{"compound": "amorphous phase of Ta48Ti12N40", "system": "prepared by the melt-quenching technique", "method": "PBEsol", "remark": "one sample is partly crystalline; a learned potential made the glass", "mass density (ρm) [g/cm^3]": 12.5}